formula	space group	system	functional	remark	result
rutile TiO2	P42/mnm	Co dopant on a Ti site, charge -2, spin 3/2, about D2h symmetry, nucleus: Co with 6 O at 2.05 to 2.08 Å, part of the defect and with the most spin	HSE06	-	net spin within the atom's Voronoi cell 2.721 electrons; atomic s spin population ρs (PAW sphere) 0.006 electrons; l = 1 component of the spin population in the atom's PAW sphere 0.011 electrons; d-projected spin magnetization within the atom's PAW sphere 2.696 electrons
Pt(CH3)2(CO)2 adsorbed on Si-terminated PtSi(011) (axes b < a < c) precovered with 3.8 CH3 per nm²	-	1.58 nm² cell	RPBE//rev-vdW-DF2	the same calculation in rev-vdW-DF2 missed its lab check on clean surfaces; it may split as it lands	ΔΔE_ads vs. clean surface (positive = weaker binding) 0.33 eV
a-InZnO (In:Zn = 2:1)	-	O atom (neighbours Zn at 1.94 Å (which has 4 O), Zn at 1.95 Å (4 O), Zn at 1.96 Å (4 O), Zn at 1.97 Å (4 O); 2.59 Å from the defect) at an O vacancy holding one H (charge +1; as H on metal; the missing O was bonded to 2 In and 2 Zn; nearest metals Zn at 2.2 Å, Zn at 2.3 Å, In at 2.3 Å, In at 2.6 Å and In at 3.0 Å)	LAK ΔSCF on r2SCAN geometries	not checked against measurements; a learned potential made the glass; without the cell's charged background, about 0.2 eV higher per unit of positive charge	O 1s BE shift vs. mean O BE of the defect-free film 0.52 eV
AbbA BccB-stacked parallel GaSe bilayer	-	under a vertical pressure of 8 GPa, sites lettered from the bottom, anions in capitals	HSE06-D3(BJ) on r2SCAN+rVV10 geometries	not checked against measurements	electrostatic potential difference (vacuum above minus vacuum below) -53.3 mV
bare Rh(111)	-	band of the bend of NH bonded to N and two Rh (the higher in wavenumber of 2 such; one mode per cell) at the reacting site after the step N2H4 → NHNH2* + H* (N2H4 dissociates at a bond to H), 1.0 nm² cell	r2SCAN+rVV10	such values missed their lab check in r2SCAN+rVV10; the product may have lower forms	harmonic vibrational frequency 1312 cm^-1; vibrational wavenumber in the harmonic approximation with hydrogen exchanged for deuterium 1026 cm^-1
monolayer Ga2S3 in the α-In2Se3 structure	-	in a form with sixfold metals and the middle anion off-centre, on its own relaxed lattice	LDA	not checked against measurements	relative energy (polar phase set to zero) 118.28 meV per 5-atom cell
gaseous AlHF2	-	name: difluorohydridoaluminium	G0W0@ωB97X-D3(BJ)//ωB97X-D3(BJ)	not checked against measurements	EB of occupied level 2 (numbered from the HOMO, degenerate levels grouped) 15.3 eV; EB of occupied level 3 (numbered from the HOMO, degenerate levels grouped) 15.9 eV; EB of occupied level 4 (numbered from the HOMO, degenerate levels grouped) 16.5 eV; EB of occupied level 5 (numbered from the HOMO, degenerate levels grouped) 17.6 eV; EB of occupied level 6 (numbered from the HOMO, degenerate levels grouped) 36.7 eV
hydroxylated α-cristobalite SiO2(101) (single silanols, 4.9 OH/nm²)	-	surface O atom (bonded to H and Si, and to W of the adsorbate; donating an H bond to O; 0.1 Å below the adsorbate-free surface's top heavy atom) beside the adsorbed product of the step O-WCl4* + AlHMe2 → O-WHCl3* + AlMe2Cl (earlier: WCl5 binds at O-H and loses Cl as HCl), coverage 0.61 per nm²	r2SCAN+rVV10	the product may have lower forms	internuclear distance of the oxygen-hydrogen bond 0.97 angstrom; internuclear distance of the oxygen-silicon bond 1.66 angstrom; surface–adsorbate O–W bond length 2.52 angstrom; H···O distance of the donated hydrogen bond 2.17 angstrom
gas-phase protolysis Pt(CH3)(cod)F + HF → Pt(cod)F2 + CH4	-	cod: 1,5-cyclooctadiene	PBE0-D3(BJ)//ωB97X-D3(BJ)	the same calculation in ωB97M-V missed its lab check on transition metals' reaction enthalpies	reaction enthalpy ΔHr (298 K) -22.5 kJ/mol
the gas-phase ligand exchange Mo(CH2CHCH2)4 + AlCl3 → Mo(CH2CHCH2)3Cl + Al(CH2CHCH2)Cl2	-	-	ωB97X-D3(BJ)	-	length of the reacting Mo–C bond in the first reactant 2.29 angstrom; Mayer bond order in reactant 1 of the Mo–C bond involved in the reaction 1.93; Hirshfeld stockholder charge of the first reactant's molybdenum atom 0.48 e; length of the reacting Al–Cl bond in the second reactant 2.07 angstrom; Mayer bond index for the Al-Cl bond that reacts in the second reactant 1.27; Al Hirshfeld charge (reactant 2) 0.54 e
H-terminated Si(110) except at the reaction site	-	reaction CH3* + H* → CH4(g) (recombinative desorption) at two top atoms that face each other across a trough (Si-CH3 and Si-H), 1.25 nm² cell	r2SCAN+rVV10	this method missed its lab check on barriers	activation energy from the start of the reaction path 2.96 eV; reverse activation barrier measured from the adsorbed final state 1.06 eV
InGaZnO4 (amorphous)	-	O atom (bonded to 2 Ga and 1 Zn; 2.83 Å from the defect) at interstitial H (charge -1; as H on metal; nearest metals Ga at 1.7 Å, Zn at 1.7 Å, Zn at 2.7 Å, Ga at 3.3 Å and Ga at 3.3 Å)	HSE06 on r2SCAN geometries	such values missed their lab check; a learned potential made the glass; usually not the lowest form at this charge; includes a lasting rearrangement of the glass	¹⁷O quadrupole coupling constant (C_Q) 6.12 MHz
amorphous In-Ga oxide (In:Ga = 3:1)	-	O atom (bonded to 2 In and 1 Ga; 3.07 Å from the defect) at interstitial H (charge -1; as H on metal; nearest metals Ga at 1.6 Å, Ga at 2.9 Å, In at 2.9 Å, In at 3.0 Å and Ga at 3.2 Å)	r2SCAN	not checked against measurements; a learned potential made the glass; usually not the lowest form at this charge; without the cell's charged background, about 0.2 eV higher per unit of positive charge; with the core hole its sign may differ	O 1s binding energy shift in the initial-state approximation, relative to the O mean in the pristine film -0.30 eV; defect-induced initial-state shift in the O 1s binding energy of the same atom -0.05 eV
gas-phase oxidative addition of CH3CH2I to the iridium complex Ir(hfac)(CO)2, yielding Ir(C2H5)(hfac)I(CO)2	-	hfac: hexafluoroacetylacetonate	r2SCAN-D4//ωB97X-D3(BJ)	the same calculation in ωB97M-V missed its lab check on activation energies; backside and radical paths weren't searched	enthalpic barrier at 298 K from infinitely separated reactants along the singlet reaction path 129.1 kJ/mol
a-GaZnO (Ga:Zn = 2:1)	-	O atom (bonded to 2 Ga and 1 Zn; 3.45 Å from the defect) at interstitial H (charge +1; as a hydroxyl; nearest metals Ga at 2.3 Å, Ga at 2.4 Å, Ga at 2.6 Å, Zn at 2.6 Å and Zn at 3.0 Å)	HSE06 on r2SCAN geometries	such values missed their lab check; a learned potential made the glass; the sign means little, as η is near 1	¹⁷O quadrupole coupling constant (C_Q) 5.12 MHz
Al3Pd2	P-3m1	freestanding [0001]-oriented nanowire, 0.63 nm in diameter,, 10 atoms per repeat, as Al6Pd4	r2SCAN	this method missed its lab check on elements' work functions; counted from a Fermi level inside its gap	Φ 4.41 eV
β-Si3N4	-	Pb dopant on a Si site, neutral, 1e20 defects/cm³, averaged over directions	HSE06 (partly with r2SCAN force constants) + T-matrix and Boltzmann transport	the same calculation in r2SCAN missed its lab check; this method makes the pure crystal's conductivity far too high	κ_lat(200 K) 64.0 W/m-K; κ_lat(400 K) 46.6 W/m-K; κ_lat(600 K) 36.5 W/m-K
the gas-phase dissociation Nb(iPr)Cl4⁺ → Nb(iPr)Cl3 + Cl⁺	-	-	ωB97M-V//ωB97X-D3(BJ)	not checked against measurements	fragmentation energy at 0 K 7.58 eV
the reaction RuH2(PF3)4* → RuH2(PF3)3* + PF3* on Al-terminated RuAl(100) precovered with 4.3 C2H5 per nm²	-	1.61 nm² cell	rev-vdW-DF2	the barrier may be too high, as the path starts above the reactants' lowest state	Ru-P separation at the saddle point for the dissociating bond 2.71 angstrom; abs(ν_imag) at the TS, rigid slab 104 cm^-1; net atomic Bader charges summed over the adsorbate in the transition state -1.04 e; change in forward activation energy on including zero-point energy -0.13 eV
Hf_Al defect near the interface between amorphous HfO2 and the amorphous Al2O3 beneath it	-	1.1 Å into the amorphous Al2O3 from interface 1, at a site bonded to 5 O	HISS	one site in one model; the glass itself may hold the carrier; not converged with the cell's size; the same calculation in HSE06 missed its lab check	thermodynamic transition level ε(+1/-1) relative to the valence band maximum of amorphous HfO2 5.52 eV
NiSi	Pnma	complex of substitutional Pt_Ni with off-centre N_Ni, MnP type structure, 96-site supercell, 3.44 Å apart, on lattice sites 2.65 Å apart, sharing no host neighbours, N beside 3 Si and 1 Ni	r2SCAN	-	shortest N-Si interatomic distance 1.80 angstrom; offset Δr(N) from the lattice site 1.01 angstrom
In–P bond cleavage in In(OH)2(H2O)-PH2 (a cluster model of InP) by OH⁻ in aqueous solution	-	6 further explicit waters, etchant at 1 mol/L, hydrolysis	r2SCAN-D4/SMD//B3LYP-D4	this method missed its lab check; the metal has fewer neighbors than in many solids, so may react far more easily than its film; the metal may hold too few waters; ωB97M-V's barriers on metals are below measured ones	Gibbs free energy of activation ΔG‡ at 25 °C for the greatest climb from the reactants or any previously reached minimum 97.8 kJ/mol; lg(k/s⁻¹) per bond from Eyring theory at 25 °C and c(etchant) = 1 mol/L -4.3
unsaturated As bond with As, Ga and In back-bonds, one each, near the interface of Al2O3 on As-terminated In0.5Ga0.5As(001)	-	1.4 Å into the In0.5Ga0.5As from interface 2, the lower As-terminated (001) face of In0.5Ga0.5As against Al2O3, total charge 0, reaction: among the atoms of As-H + HF, a step that breaks As-H, As-H and Al-F and forms As-F and H-H	RPBE	one path at one site in one model; not checked against measurements	relative energy of the initial configuration (zero: neutral passivated defect alone + gaseous HF) -0.94 eV
fluorinated beta-Ga2O3(010), 11.6 F/nm²	-	ligand transfer F* + AlCl(CH3)2 → Cl* + AlF(CH3)2, which hands Cl to a top Ga atom (originally bonded to 3 F and 2 O; already with 2 Cl in place of as many F), 1.37 nm² cell	rev-vdW-DF2//r2SCAN+rVV10	not checked against measurements; the surface is metastable, as it has a lower form	most strongly bound state energy found, relative to the isolated reactants -2.43 eV